Calculated properties

1. Ta (Im$\bar{3}$m), substitutional Ag solute on the Ta site at a coherent (112) twin boundary, after sliding sideways from the ideal structure: r2SCAN Bader charge of Ag (on the site nearest the fault plane) -1.01 e, distance from Ag to its nearest atom (on the site nearest the fault plane) 2.868 Å, Bader charge of Ag (far from the fault) -1.04 e, distance from Ag to its nearest atom (far from the fault) 2.907 Å, relaxation volume (far from the fault) -1.2 Å³
2. W$_2$C (P$\bar{3}$1m), silver replacing carbon, the lowest of the inequivalent sites: r2SCAN Bader charge of Ag -0.36 e, magnetic moment of Ag 0.0 μB, relaxation volume 12.3 Å³, shortest Ag-W distance 2.49 Å, shortest Ag-C distance 2.51 Å
3. single Ag atom on freestanding monolayer 1H-WSe$_2$ with a V_W defect, where it lands from below: r²SCAN+rVV10 Bader charge of Ag 0.33 e, Hirshfeld moment of Ag 0.04 μB, net spin moment 1 μB, shortest Ag-Se distance 2.60 Å, shortest Ag-W distance 3.15 Å
4. Ta$_2$C (P$\bar{3}$m1), silver replacing carbon: r2SCAN Bader charge of Ag -1.03 e, magnetic moment of Ag 0.0 μB, relaxation volume 16.8 Å³, shortest Ag-Ta distance 2.49 Å, shortest Ag-C distance 3.13 Å